First-principles data

According to r2SCAN+D3(BJ)-ATM, a neutral Zr-on-Sc antisite in ScHf3Zr2 in P-62m (48-atom cell, from the pure elements) has an energy of formation of 0.11 eV.
At the PBEsol level, NaCuAgPS4 in I-4 shows a B0 of 57 GPa.
According to r2SCAN+SOC, the (1 1 0) HfRu2Ge surface in Fm-3m (thickness t = 4.4 Å) (remark: doubtful: it includes the strain energy of another functional's geometry) has a surface energy γ of 2.06 J/m².
At the PET-OMat-S (machine-learned potential) level, a neutral hafnium-site vacancy in ordered Hf0.5Zr0.5N in P-6m2 (48-atom cell, μi = μi(pure element)) shows an energy of formation of 3.80 eV.
At the LDA level, Nb6Co2BiSb in Pm shows a DOS within ~0.4 eV of EF of 0.831 states/eV per atom.
According to PBEsol, neutral antisite indium on the gallium sublattice (next to 3 As and 1 P) in In2GaPAs2 in Pm (24-atom cell, μi = μi(pure element)) has an energy of formation of 0.16 eV.
At the PBEsol level, the (100) surface of UFe2CSi in Cmcm (5.5 Å film) (remark: doubtful) shows a surface energy γ of 2.90 J/m².
At the BEEF-vdW level, neutral antisite copper on the palladium sublattice (site 3 of 3) in CaPd6Cu6 in C2/m (26-atom cell, μi = μi(pure element)) (remark: doubtful: it includes the strain energy of another functional's geometry) shows an energy of formation of 0.30 eV.
According to PBEsol, the (1 0 0) LaPtBN surface in P4/nmm (thickness t = 7.6 Å) has a surface energy γ of 1.76 J/m².
At the PBEsol level, V2NiCu in P4/mmm shows an elastic-constant Debye temperature TD of 447.7 K.
According to HSE06, the (1 0 0) MgZrN2 surface in Pnma (thickness t = 9.6 Å) has a CBM depth below vacuum of 1.96 eV.
According to optPBE-vdW, a neutral H interstitial in Ti4MoSi3 in Cmmm (32-atom cell, from the pure elements) (remark: doubtful: it includes the strain energy of another functional's geometry) has an energy of formation of -0.20 eV.
At the PBEsol level, a zinc-for-lithium substitution in NaLiPo in P4/nmm (substituted fraction x = 1/8) shows a theoretical largest Eg near the Fermi energy of 0.593 eV and a theoretical E_gap (HOMO-LUMO) of 0.000 eV.
According to HSE06, the (1 0 0) SmNi2B2C surface in I4/mmm (thickness t = 7.2 Å) (remark: doubtful: it includes the strain energy of another functional's geometry) has a surface energy γ of 1.88 J/m².
According to BEEF-vdW, the (0001) Ag8Cu surface in P-31m (thickness t = 13.9 Å) has a DOS within ~0.2 eV of EF of 0.317 states/eV per atom.
According to PBEsol, an aluminum-for-silicon substitution (next to 9 Ir and 1 Ni) in Ir3NiSi2 in Pmc21 (substituted fraction x = 1/8) has a DOS within ~0.4 eV of EF of 0.581 states/eV per atom.
According to PET-OMAD-S (machine-learned potential), an arsenic-for-germanium substitution in SnPtGe in F-43m (substituted fraction x = 1/8) has a substitution energy of 0.14 eV.
According to HSE06, a niobium-for-magnesium substitution in MgO in Fm-3m (x_Nb = 3.7%) has a theoretical largest Eg near the Fermi energy of 4.191 eV, a theoretical E_gap (HOMO-LUMO) of 2.066 eV, a total magnetization of the cell of 3 Bohr magnetons and a highest spin moment of any atom of 1.682 Bohr magnetons. In experiments on undoped MgO (rock-salt, Fm-3m), the band gap is 7.8 eV (approximate).
At the r2SCAN+D3(BJ) level, the (0 1 0) YWB4 surface in Pbam (thickness t = 11.6 Å) shows a work function Φ of 4.36 eV.
At the r2SCAN level, neutral antisite carbon on the silicon sublattice (next to 1 Ge and 3 Si) in GeSi4C in Imm2 (30-atom supercell) shows an average outward displacement of the defect's nearest neighbors of -0.285 Å and a displacement d_max of the most displaced host atom of 0.342 Å.
At the r2SCAN level, a lead-for-aluminum substitution in Ti2AlC MAX phase in P63/mmc (x_Pb = 12.5%) shows a lattice parameter along the a axis of 3.072 Å, a cell length c of 13.74 Å, an average bond length at the dopant site (12 nearest neighbors) of 3.006 Å and a volumetric strain based on volume per atom of 1.325 %.
According to r2SCAN, the (010) surface of K2CuNbSe4 in Fddd (16.7 Å film) has a surface energy γ of 0.24 J/m².
At the PET-OMat-S (machine-learned potential) level, ordered Cd0.8Zn0.2Se in R3m shows a volume of 28.6 Å3/atom.
At the HSE06 level, LaSc5Zn4 in P4/mmm shows a DOS within ~0.2 eV of EF of 0.635 states/eV per atom.